| crystal | symmetry | system | functional | remark | near-Fermi-level density of states (DOS, window half-width ≈ 0.2 eV) [states/eV per atom] |
|---|---|---|---|---|---|
| Ta8Zn | I4/mmm | (100) surface, 9.6 Å film | PBEsol | - | 0.845 |
| V3Ru | Fm-3m | (110) surface, 6.3 Å film | r²SCAN | - | 1.184 |
| (10-10)-oriented hexagonal Ca$_3$Pd$_2$In$_3$Ge surface | P-62m, no. 189 | 6.6 Å thick | HSE12s | doubtful | 0.463 |
| (110)-oriented cubic MgLaYAl surface | F-43m, no. 216 | 10.6 Å thick | v2-sregTM | - | 0.841 |